## the gas-phase dissociative electron attachment e⁻ + LaH(vinyl)2 → La(vinyl)2⁻ + H
r²SCAN-D4//ωB97X-D3(BJ) results
remark: not checked against measurements
thermochemical threshold energy at 0 K: 2.26 eV